Computed values

[HISS] interstitial H atom near the interface of a HfSiO4 layer on Si(001), 0.1 Å into the Si from interface 1, the upper (001) face of Si against HfSiO4, bonded to 1 O at charge +1, bonded to 1 Si at charge -1 (remark: one site in one model; a metastable level in HSE06; its rebonding leaves an atom further out short of a bond; its depth differs with its charge; the same calculation in HSE06 missed its lab check): transition level above valence band of Si (0/-1) = 0.46 eV
[r2SCAN meta-GGA] an O vacancy with added 2 H near the interface of Si4O5N2 on Si(001), 4.7 Å into the amorphous Si4O5N2 from interface 1 (remark: one site in one model; one charge is only metastable; the passivant doesn't stay bonded at the defect; the defect moves or rebonds away from this site; its rebonding leaves an atom further out short of a bond; its depth differs with its charge; the same calculation in HSE06 missed its lab check): transition level above valence band of Si (+4/0) = -1.55 eV
[r2SCAN meta-GGA] H interstitial close to the SiO2/Si(001) interface, 1.5% biaxially strained in tension, 1.2 Å from interface 1 in a-SiO2, bonded to 1 Si for q = +1 and to 1 H for q = -1 (remark: one site in one model; one charge is only metastable; includes a wider rearrangement of the stack; its rebonding leaves an atom further out short of a bond; the H stays a proton, with its electrons on the stack's own atoms; the same calculation in HSE06 missed its lab check): transition level above valence band of Si (+1/0) = 1.03 eV